Within r2SCAN meta-GGA, AgPF6 [Fm-3m] is found to have an elastic stiffness C11 of 60.1 GPa, an elastic stiffness C12 of 16.5 GPa and an elastic stiffness C44 of 0.6 GPa.
Within r2SCAN+rVV10, Y2N [#164] is found to have an elastic stiffness C11 of 197 GPa, an elastic stiffness C12 of 50.7 GPa, an elastic stiffness C13 of 28.2 GPa, an elastic stiffness C33 of 159 GPa, an elastic stiffness C44 of 18.4 GPa and an elastic stiffness C14 of -7.6 GPa.
Ni5Ge3 [#65] was studied in r2SCAN meta-GGA, where its elastic stiffness C44 equals 45.7 GPa, its elastic stiffness C55 equals 59.0 GPa and its elastic stiffness C66 equals 62.0 GPa.
C2H5ClN6PbS [#14] was studied in r2SCAN+rVV10, where its elastic stiffness C46 equals -2.1 GPa.
Within r2SCAN meta-GGA, CuAs2O6 [#12] is found to have an elastic stiffness C46 of -9.7 GPa.
Within r2SCAN meta-GGA, Ti6Rh2Al [C2/m] is found to have an elastic stiffness C44 of 71.0 GPa, an elastic stiffness C55 of 60.4 GPa, an elastic stiffness C66 of 82.6 GPa, an elastic stiffness C15 of -5.0 GPa, an elastic stiffness C25 of -7.9 GPa and an elastic stiffness C35 of 2.9 GPa.
Within r2SCAN+rVV10, PdN2F3 [#12] is found to have an elastic stiffness C44 of 14.6 GPa, an elastic stiffness C55 of 6.0 GPa, an elastic stiffness C66 of 5.4 GPa, an elastic stiffness C15 of 2.4 GPa, an elastic stiffness C25 of -5.5 GPa and an elastic stiffness C35 of -0.4 GPa.
Within r2SCAN meta-GGA, ScHf2Zn6 [#191] is found to have an elastic stiffness C11 of 225 GPa, an elastic stiffness C12 of 53.0 GPa, an elastic stiffness C13 of 69.3 GPa, an elastic stiffness C33 of 166 GPa and an elastic stiffness C44 of 76.2 GPa.
Within r2SCAN meta-GGA, qatranaite (CaZn2(OH)6·2H2O) is found to have an elastic stiffness C46 of -3.2 GPa.
Within r2SCAN meta-GGA, LaCo12B6 [R-3m] is found to have an elastic stiffness C11 of 365 GPa, an elastic stiffness C12 of 144 GPa, an elastic stiffness C13 of 118 GPa, an elastic stiffness C33 of 388 GPa, an elastic stiffness C44 of 128 GPa and an elastic stiffness C14 of -17.5 GPa.
Within r2SCAN+rVV10, C7H6ClN5Zn [#9] is found to have an elastic stiffness C44 of 6.5 GPa, an elastic stiffness C55 of 8.0 GPa, an elastic stiffness C66 of 8.6 GPa, an elastic stiffness C15 of -5.7 GPa, an elastic stiffness C25 of 1.5 GPa and an elastic stiffness C35 of -0.4 GPa.
BeP2O6 [#14] was studied in r2SCAN meta-GGA, where its elastic stiffness C44 equals 40.9 GPa, its elastic stiffness C55 equals 36.8 GPa, its elastic stiffness C66 equals 28.0 GPa, its elastic stiffness C15 equals -0.3 GPa, its elastic stiffness C25 equals -22.4 GPa and its elastic stiffness C35 equals -34.1 GPa.